First-principles data

formula	symmetry	system	method	remark	result
NH* + O* → OH* + N* on an Co/Si-terminated CoSi(100) slab	-	-	r2SCAN+rVV10//rev-vdW-DF2	the same calculation in rev-vdW-DF2 missed its lab check; the energy of spin polarization is rev-vdW-DF2's; the slab's lower magnetic state isn't used	activation energy Ea (reference: reactants adsorbed separately) 0.92 eV
an O vacancy near the interface of Al2O3 on Al0.25Ga0.75N(0001)	-	1.1 Å into the amorphous Al2O3 from interface 1, the Ga face, (0001), of Al0.25Ga0.75N against Al2O3, total charge +1, reaction: H in the O vacancy → the vacancy + H on a nearby anion	HSE06 + transition-state theory with a kT/h prefactor	one path at one site in one model; not checked against measurements	base-10 logarithm of the zero-point-corrected forward rate in s⁻¹ at 125 °C -17.5; base-10 logarithm of the zero-point-corrected forward rate in s⁻¹ at 400 °C -4.8
Ge	Fd-3m, #227	germanium recoil atom, bonded to 4 Ge, 144-atom cell at 0 K, kicked along [-1 -0.32 -0.49], 54° from pointing at a bonded neighbour, on a line that passes 0.6 Å from the Ge atom 4.7 Å ahead, one trajectory after a recoil of 14.3 eV	r2SCAN molecular dynamics	-	distance between the recoiling atom and its original site 6.68 fs into the recoil 0.41 Å; distance between the recoiling atom and its original site 8.56 fs into the recoil 0.52 Å; distance between the recoiling atom and its original site 12.41 fs into the recoil 0.74 Å; distance between the recoiling atom and its original site 18.49 fs into the recoil 1.08 Å; distance between the recoiling atom and its original site 27.13 fs into the recoil 1.52 Å; distance between the recoiling atom and its original site 41.17 fs into the recoil 2.18 Å
substitutional Mn on Si sites at the (011) twin boundary of C54-TiSi2	-	one solute atom per 1.13 nm², with a the shortest axis and c the longest	r2SCAN	not checked against measurements	segregation energy at the most stable site, relative to a substitutional site in bulk TiSi2 (negative = favorable segregation) -0.31 eV